C14H12O3 (P-1, No. 2) was studied in r²SCAN+rVV10 shifted to the HSE06 gap, where its refractive index at 589 nm (at 44° from c) equals 1.65, its refractive index at 589 nm (at 32° from b) equals 1.81 and its refractive index at 589 nm (at 46° from c) equals 1.93.

Within r²SCAN+U, Li3MnNbO6 (C2, No. 5) is found to have a site moments (Mn) of 2.61 μB.

Cs2CaTa6Cl18 (R-3, No. 148) was studied in DFT-HSE06, where its calculated band gap equals 1.98 eV.

Sr2Ga2S5 (Pbca, No. 61) was studied in r²SCAN shifted to the HSE06 gap, where its refractive index at 589 nm (along a) equals 2.32, its refractive index at 589 nm (along b) equals 2.33 and its refractive index at 589 nm (along c) equals 2.30.

Within DFT-r2SCAN, Ca3Y2Sb3O14 (C2/m, No. 12) is found to have a mean Bader basin volume (Ca) of 11.7 Å³, a mean Bader basin volume (Y) of 12.8 Å³, a mean Bader basin volume (Sb) of 8.8 Å³ and a mean Bader basin volume (O) of 14.3 Å³.

monoclinic CuF2 (P21/c) was studied in r²SCAN shifted to the HSE06 gap, where its refractive index at long wavelengths equals 1.62, its electronic permittivity equals 2.62, its refractive index at 589 nm equals 1.64, its birefringence at long wavelengths equals 0.115, its birefringence at 589 nm equals 0.125 and its Abbe number equals 32.

Fe2NiIr6 (P42/mnm) was studied in DFT-r2SCAN, where its states at the Fermi level per eV per atom of its element (Fe 3d) equals 0.57, its states at the Fermi level per eV per atom of its element (Ni 3d) equals 0.57 and its states at the Fermi level per eV per atom of its element (Ir 5d) equals 0.80.

Within DFT-r2SCAN, LiYGa4 (P-6m2) is found to have a field gradient Vzz (Li) of 0.00 ×10²¹ V/m², a field gradient Vzz (Y) of 0.55 ×10²¹ V/m² and a field gradient's asymmetry (Y) of 0.00.